Q: What does r²SCAN on HSE06 geometries give for the complex formed by a substitutional Al impurity at the Hf site and a substitutional N impurity at the O site in monoclinic HfO2 (P2_1/c) (charge +1, spin 1/2, on the O site with 3 Hf at a mean 2.08 Å, about C1 symmetry, nucleus: Hf with 6 O at 2.06 to 2.24 Å and 1 N at 2.14 Å, 2.14 Å from the atom with the most spin) (remark: this charge is never the stable one)?
A: The Voronoi spin population of the atom is -0.010 electrons.

Q: What does transition-state theory with Eckart tunneling on PW6B95-D3(BJ)//ωB97X-D3(BJ) give for the gas-phase reaction WF6 + cyclo[OSiH2OSiH2] → W(OSiH2OSiH2F)F5 (second reactant: a molecular model of a siloxane ring of two Si; surface modeled: silica) (remark: not checked against measurements; overstated, as the saddle lies below the reactants)?
A: The log10 rate constant (cm3 molecule-1 s-1, 100 °C, high-P limit) is -13.6, the log10 rate constant (cm3 molecule-1 s-1, 200 °C, high-P limit) is -13.7, the log10 rate constant (cm3 molecule-1 s-1, 300 °C, high-P limit) is -13.8 and the log10 rate constant (cm3 molecule-1 s-1, 400 °C, high-P limit) is -13.9.

Q: What does r²SCAN with a full core hole give for an O atom (of a hydroxyl; neighbours Zn at 1.97 Å (which has 5 O), In at 2.13 Å (6 O); H at 0.984 Å; 0.98 Å from the defect) at interstitial H (charge +1; as a hydroxyl; nearest metals Zn at 2.3 Å, In at 2.6 Å, Ga at 2.6 Å, Zn at 2.7 Å and In at 3.0 Å) in a-InGaZnO4 cooled at a rate of 270 × 10¹² K/s (spectral broadening 1 eV, measured ZnO peak used as the energy calibration standard) (remark: such values missed their lab check; a learned potential made the glass)?
A: The X-ray absorption onset E_onset at the O K edge (0.25 Mb criterion) is 532.70 eV, the O K-edge XAS centroid (528–548 eV) is 539.48 eV, the O K-edge NEXAFS peak position (1st of 4) is 535.0 eV, the O K-edge photoabsorption peak location (no. 2 of 4) is 537.2 eV, the O K-edge absorption peak energy (3rd of 4 peaks) is 539.0 eV and the location of the 4th of 4 maxima in the O K-edge absorption cross-section is 545.6 eV.

Task: estimate the r²SCAN ΔSCF on r²SCAN+rVV10 geometries result for a surface W atom (bonded to 10 W, and to Br of the adsorbate; level with the adsorbate-free surface's top heavy atom; one of 2 alike) beside reacted HBr (split into Br (on W) and H (on W)) on pristine W(110) (adsorbed at an areal density of 0.88/nm²) (remark: its lab check passed, but had no case like this; other products may be lower).
Answer: W 4f7/2 core-level binding energy relative to EF (calibrated against one experimental peak) 31.21 eV, ΔEB(W 4f7/2) relative to the substrate line -0.18 eV, W 4f7/2 core-level shift excluding final-state screening, relative to the same line of the substrate 0.02 eV and final-state component of the W 4f7/2 CLS (referenced to the substrate line) -0.20 eV

Q: What does HISS give for oxygen vacancy with incorporated nitrogen near the interface between amorphous SiO2 and the amorphous InGaZnO4 beneath it (at a depth of 2.2 Å in amorphous InGaZnO4 from interface 1) (remark: one site in one model; a metastable level in HSE06; a nearby site is lower; a lower state of another sort isn't counted; includes a wider rearrangement of the stack; an unsure charge correction; the same calculation in HSE06 missed its lab check)?
A: The +4/+3 CTL referenced to the VBM of amorphous InGaZnO4 is 2.45 eV.

Q: What does scalar-relativistic r²SCAN give for a neutral Be atom interacting with a neutral Pd atom in vacuum (for the lowest state found, signed by the polarity of the palladium end)?
A: The dipole moment at a separation of 0.125 Å is -0.01 D, the dipole moment at a separation of 0.15 Å is -0.03 D, the dipole moment at a separation of 0.2 Å is 0.03 D, the dipole moment at a separation of 0.25 Å is -1.86 D, the dipole moment at a separation of 0.3 Å is -1.91 D and the dipole moment at a separation of 0.35 Å is -2.14 D.

Task: estimate the r2SCAN result for the Σ55 (756)[11-2] symmetric tilt grain boundary in bcc Ta.
Answer: shortest Ta–Ta interatomic distance 2.52 Å

Task: estimate the B2GP-PLYP-D3(BJ)//ωB97X-D3(BJ) result for the gas-phase electron-impact dissociative ionization Au(PF3) + e⁻ → Au⁺ + PF3 + 2e⁻ (remark: not checked against measurements).
Answer: thermodynamic energy threshold E_thr at 0 K 10.03 eV

Task: estimate the CCSD(T)//ωB97X-D3(BJ) result for the gas-phase dissociative ionization e⁻ + nOctSH → CH3CH2CH2CH2CH2CH2CH2 + CH2SH⁺ + 2 e⁻ (parent molecule: 1-octanethiol) (remark: not checked against measurements).
Answer: thermodynamic energy threshold E_thr at 0 K 11.06 eV

Q: What does HSE06 (partly with r²SCAN force constants) + T-matrix and Boltzmann transport give for the O interstitial in AlSb (F-43m) (N_defect = 1e20 cm^-3, charge state -2, free-carrier scattering omitted) (remark: the same calculation in r2SCAN missed its lab check on dopants that give free carriers; the defect's scattering is probably a little low)?
A: The mean inverse phonon lifetime at 0.5 THz from defect-induced force-constant changes alone is 0.17 ns⁻¹, the mean inverse phonon lifetime at 1 THz from defect-induced force-constant changes alone is 3.2 ns⁻¹, the mean inverse phonon lifetime at 1.5 THz from defect-induced force-constant changes alone is 27 ns⁻¹, the mean inverse phonon lifetime at 2 THz from defect-induced force-constant changes alone is 90 ns⁻¹ and the mean inverse phonon lifetime at 3 THz from defect-induced force-constant changes alone is 120 ns⁻¹.

Task: estimate the r²SCAN on HSE06 geometries result for a substitutional Y impurity at the Si site in alpha-quartz SiO2 (charge +1, spin 1, about C1 symmetry, nucleus: Y with 7 O at 1.99 to 2.74 Å, part of the defect, 3.24 Å from the atom with the most spin) (remark: a lower, rearranged state exists).
Answer: Voronoi spin population of the atom -0.010 electrons

Task: estimate the r2SCAN result for interstitial K in diamond-cubic Ge (Fd-3m) (in the lowest form on its migration path) (remark: this method missed its lab check).
Answer: isotropic elastic dipole in charge state +1 with the Fermi level at the VBM (positive for lattice expansion) 14.6 eV

Task: estimate the r2SCAN result for a Ga atom (bonded to 4 O; 2.55 Å from the defect) at interstitial H (charge -1; as a hydroxyl; nearest metals Zn at 2.5 Å, Ga at 2.6 Å, Zn at 2.6 Å, Zn at 2.6 Å and Zn at 2.6 Å) in amorphous Ga-Zn oxide (Ga:Zn = 1:1) (remark: such values missed their lab check; a learned potential made the glass; it may ionize in a larger cell; metals trap two of the electrons, and in HSE06 such forms are almost never as stable as charge +1; includes a lasting rearrangement of the glass).
Answer: nuclear quadrupole coupling constant C_Q of ⁷¹Ga -15.5 MHz and electric field gradient asymmetry parameter 0.63

Q: What does rev-vdW-DF2 give for an adlayer of atomic Ru on Ru(10-15) (1.35 nm² cell) (remark: lies above a mixture of thinner and denser layers in rev-vdW-DF2)?
A: The work function Φ at 3.0 nm⁻² is 4.89 eV, the average net Bader charge on each adsorbate at 3.0 nm^-2 is -0.08 e, the work function Φ at 11.8 nm⁻² is 5.00 eV, the average net Bader charge on each adsorbate at 11.8 nm^-2 is -0.04 e, the work function Φ at 14.8 nm⁻² is 4.79 eV and the average net Bader charge on each adsorbate at 14.8 nm^-2 is -0.04 e.

Task: estimate the HISS result for interstitial O in a non-crystalline In-Ga-Zn mixed oxide (In:Ga:Zn = 1:2:1 by moles of metal) (at a site where it rests at charge 0 as a peroxide ion, with O bonded to Zn at 2.00 Å, Zn at 2.03 Å, Zn at 2.14 Å, and O bonded to Ga at 2.03 Å) (remark: a learned potential made the glass; not checked against measurements, and a related check on crystals missed; a single hole may be bound too weakly; one site in one model).
Answer: acceptor level (−/0) below Ec 0.79 eV, double acceptor level (2−/−) below Ec 2.18 eV, acceptor level (−/0) above Ev 2.98 eV and double acceptor level (2−/−) above Ev 1.59 eV

Q: What does r2SCAN give for S at the Σ9 (114)[1-10] symmetric tilt grain boundary in fcc Ir (one solute atom per 1.25 nm²) (remark: not checked against measurements; the parted cell's thin grains changed as it relaxed)?
A: The surface segregation energy from a substitutional site in bulk Ir, solute left at its as-cleaved site (negative if bound) is -5.01 eV.